First-principles data

PET-MAD, in a cluster expansion on structures that the potential relaxed and DFT didn't run on Mg5SeS4 [I4/mmm], pair: S Se finished: proportion of antisites at 1000 K predicted by a cluster expansion of machine learning interatomic potential energies = 80 %, cluster-expansion ordering energy based on a machine-learned interatomic potential = -2 meV atom⁻¹
AMSET, without screening, in r2SCAN run on Bi2 Sr2 Te5 [P-3m1], temperature: 600, carriers: electrons, doping: 19 finished: n-type carrier mobility at 600 K computed with AMSET = 26 cm²/Vs, n-type Seebeck coefficient S (10¹⁹ cm⁻³, 600 K, AMSET) = -228 μV/K, (S²σ)_max (n-type, T = 600 K, AMSET) = 2.0 μW/(cm K²)
r2SCAN+rVV10 run on CuIn3Sb2Te2 [P-4m2] finished: calculated energy band gap = 0.1 eV
r2SCAN, with independent particles run on In8 Li1 Pd6 [Pm-3m] finished: film extinction coefficient at 365 nm = 2.21, film refractive index at 365 nm = 1.61
r²SCAN run on In3 Sb3 Zr10 [P-62m] finished: net spin moment = 0.0 μ_B/atom
r²SCAN run on C1 S1 Sc2 [P63/mmc] finished: enthalpy of formation = -1.5 eV per atom
Boltzmann equation in r2SCAN, with Pt's mass set to 106.4 run on CaF2-type PtGa2, temperature: 300, mass of: Pt, mass: 106.4 finished: average frequency-normalised phonon broadening at 300 K from Boltzmann transport in r2SCAN with a modified mass for one element = 2.42 %, share of κ_lat due to interband phonon tunnelling at 300 K (r2SCAN, Boltzmann equation, mass substitution on one element) = 2.69 %, four-phonon scattering fraction for heat-carrying modes at 300 K from the Boltzmann transport equation with r2SCAN and an altered atomic mass for one element = 12.3 %, Λ50 at 300 K (phonon BTE, r2SCAN, mass of one element changed) = 16.3 nm
HSEsol run on SnNbO4 [Cm] finished: net spin moment = 0.0 μ_B/atom
r²SCAN run on Li2 Si2 Sr1 Zn2 [C2/m] finished: net spin moment = 0.0 μ_B/atom
HSE06 run on Ca1 Sn1 Sr1 [Pnma] finished: calculated energy band gap = 0.7 eV
r²SCAN run on Ho2Pt8B [Amm2] finished: enthalpy of formation = -0.9 eV per atom
HSE06+D3 run on Li2SiOS2 [Cmc21] finished: net spin moment = 0.0 μ_B/atom